Computed values

Q: What does vdW-DF give for trigonal TaV2RuCN3 in P3m1 (remark: doubtful: it includes the strain energy of another functional's geometry)?
A: The enthalpy of formation is -0.57 eV per atom.